Q: What does MEAM (force field) give for the (110) surface of FeCoNi4 in Pmm2 (6.0 Å film)?
A: The surface energy σ is 1.76 J/m^2.